Calculated properties

Calculations on diffusion of the Ti self-interstitial along the Σ5 (310)[001] symmetric tilt grain boundary in rock-salt TiN with DFT (PBEsol) (remark: not checked against measurements) yield a defect segregation energy with respect to bulk TiN (negative = bound) of -7.95 eV.